[a mean-field microkinetic model on optB88-vdW//rev-vdW-DF2 (worse than guessing on published processes)] thermally activated ALD of Ir on the (111) face of iridium by dosing Ir(EtCp)(1,5-COD) and then H2O, doses: 10 Pa for 2 s then 100 Pa for 10 s, with 5 s purges, cod: 1,5-cyclooctadiene (remark: this model missed its lab check; the model has no sink for the precursor's carbon, so any that stays limits growth; no growth of Ir, with solid C favoured; that may be false, as this functional puts deposition too far uphill): net GPC (Ir, 200 °C) = 0.00 atoms/nm², net GPC (Ir, 300 °C) = 0.00 atoms/nm²